Simulation summary

Q: What does scalar-relativistic CCSD(T) give for the vanadium–niobium neutral-atom pair in isolation (lowest state found, impact parameter b = 0, vs. E_cm) (remark: not checked against measurements)?
A: The distance of closest approach at 1 eV is 1.531 Å, the distance of closest approach at 3 eV is 1.480 Å, the distance of closest approach at 10 eV is 1.368 Å, the distance of closest approach at 30 eV is 1.213 Å, the distance of closest approach at 100 eV is 0.999 Å and the distance of closest approach at 1000 eV is 0.581 Å.

Q: What does scalar-relativistic ωB97M-V give for the lithium–strontium neutral-atom pair in isolation (lowest state found, impact parameter b = 0, vs. E_cm) (remark: not checked against measurements)?
A: The distance of closest approach at 1 eV is 2.464 Å, the distance of closest approach at 3 eV is 1.905 Å, the distance of closest approach at 10 eV is 1.384 Å, the distance of closest approach at 30 eV is 1.055 Å, the distance of closest approach at 100 eV is 0.730 Å and the distance of closest approach at 300 eV is 0.4994 Å.

Task: estimate the scalar-relativistic LDA result for an isolated neutral Sr–Sr atom pair (lowest state found, impact parameter b = 0, vs. E_cm) (remark: not checked against measurements).
Answer: distance of closest approach at 1000 eV 0.635 Å and distance of closest approach at 3000 eV 0.4547 Å

Task: estimate the scalar-relativistic PBE0 result for an isolated pair of neutral Ne and Cl atoms (lowest electronic state found, head-on collision, by centre-of-mass energy) (remark: not checked against measurements).
Answer: distance of closest approach at 1000 eV 0.3669 Å and distance of closest approach at 3000 eV 0.225 Å

Q: What does scalar-relativistic CCSD(T) give for the tin–bismuth neutral-atom pair in isolation (lowest state found, impact parameter b = 0, vs. E_cm) (remark: not checked against measurements; lacks spin-orbit coupling, which matters here)?
A: The distance of closest approach at 1 eV is 2.105 Å, the distance of closest approach at 3 eV is 2.006 Å, the distance of closest approach at 10 eV is 1.814 Å, the distance of closest approach at 30 eV is 1.578 Å and the distance of closest approach at 100 eV is 1.296 Å.

Task: estimate the scalar-relativistic ωB97M-V result for the chlorine–xenon neutral-atom pair in isolation (lowest state found, impact parameter b = 0, vs. E_cm) (remark: not checked against measurements).
Answer: distance of closest approach at 1000 eV 0.594 Å and distance of closest approach at 3000 eV 0.3996 Å

Q: What does scalar-relativistic LDA give for the chromium–indium neutral-atom pair in isolation (lowest state found, impact parameter b = 0, vs. E_cm) (remark: not checked against measurements)?
A: The distance of closest approach at 1 eV is 2.006 Å, the distance of closest approach at 3 eV is 1.869 Å, the distance of closest approach at 10 eV is 1.636 Å, the distance of closest approach at 30 eV is 1.384 Å, the distance of closest approach at 100 eV is 1.095 Å and the distance of closest approach at 300 eV is 0.834 Å.

Task: estimate the scalar-relativistic MP2 result for the potassium–scandium neutral-atom pair in isolation (lowest state found, impact parameter b = 0, vs. E_cm) (remark: not checked against measurements).
Answer: distance of closest approach at 1000 eV 0.4768 Å and distance of closest approach at 3000 eV 0.3118 Å